DFT results

r2SCAN ΔSCF predicts that an In atom (with a share of the trapped electrons; neighbours O at 2.12, 2.15, 2.17 and 2.33 Å; nearest metal In at 2.86 Å; 2.04 Å from the defect) at an O vacancy (charge 0; the missing O was bonded to 3 In and 1 Zn; nearest metals In at 1.8 Å, In at 2.0 Å, Zn at 2.5 Å, In at 2.7 Å and In at 3.5 Å) in amorphous InZnO_x (In/Zn = 1/3) (remark: not checked against measurements; a learned potential made the glass; it may ionize in a larger cell) has an In 3d chemical shift in binding energy, referenced to the average of all In sites in the defect-free film of -0.21 eV.

LAK ΔSCF on r2SCAN geometries predicts that an In atom (with a share of the trapped electrons; neighbours O at 2.12, 2.42 and 2.55 Å; H at 1.90 Å; nearest metal Ga at 2.74 Å; 1.69 Å from the defect) at an O vacancy with one H 2.4 Å away (charge -1; as H on metal; the missing O was bonded to 2 In, 1 Ga and 1 Zn; the metals nearest to the vacant site are In at 1.7 Å, Ga at 1.9 Å, Zn at 2.3 Å, In at 2.6 Å and Zn at 3.4 Å) in amorphous mixed oxide of indium, gallium and zinc in the atomic proportions 1:3:6 (remark: not checked against measurements; a learned potential made the glass; it may ionize in a larger cell; metals trap two of the electrons, and in HSE06 such forms are almost never as stable as charge +1; without the cell's charged background, about 0.2 eV higher per unit of positive charge) has an In 3d chemical shift in binding energy, referenced to the average of all In sites in the defect-free film of -0.42 eV.

LAK ΔSCF on r2SCAN geometries predicts that an In atom (with a share of the trapped electrons; neighbours O at 2.12, 2.18 and 2.50 Å; nearest metal Zn at 2.68 Å; 3.03 Å from the defect) at an O vacancy holding one H (charge -1; as H on metal; the missing O was bonded to 2 In and 2 Zn; nearest metals Zn at 1.9 Å, In at 2.1 Å, Zn at 2.7 Å, In at 3.0 Å and Ga at 3.2 Å) in amorphous In-Ga-Zn oxide (In:Ga:Zn = 1:1:2) (remark: not checked against measurements; a learned potential made the glass; metals trap two of the electrons, and in HSE06 such forms are almost never as stable as charge +1; without the cell's charged background, about 0.2 eV higher per unit of positive charge) has an In 3d chemical shift in binding energy, referenced to the average of all In sites in the defect-free film of 0.10 eV.

r2SCAN ΔSCF predicts that an In atom (with a share of the trapped electrons; neighbours O at 2.13, 2.19, 2.30, 2.35 and 2.58 Å; nearest metal In at 3.20 Å; 2.01 Å from the defect) at an O vacancy (charge 0; the missing O was bonded to 4 In; nearest metals In at 1.8 Å, In at 2.0 Å, In at 2.4 Å, In at 2.7 Å and In at 3.9 Å) in amorphous mixed oxide of indium, gallium and zinc in the atomic proportions 10:1:1 (remark: not checked against measurements; a learned potential made the glass) has an In 3d chemical shift in binding energy, referenced to the average of all In sites in the defect-free film of 0.07 eV.